compound; functional; theoretical onset above band gap [eV]; onset of direct absorption at 10 per μm [eV]; efficiency of an ideal solar cell 0.5 μm thick by direct absorption [%]
distorted trirutile Ta2CrO6; r2SCAN+U shifted to the HSE06 gap; 0.20; 1.64; 25.7